Calculated properties

| crystal | space group | case | functional | calculated bandgap energy [eV] |
|---|---|---|---|---|
| ordered AlAs0.6Sb0.4 | Imm2 | biaxially strained by +3% in the (001) plane, cell otherwise fixed | r²SCAN0 | 2.39 |
| NiTeSe | Pmn21 | - | SG4 | 0.00 |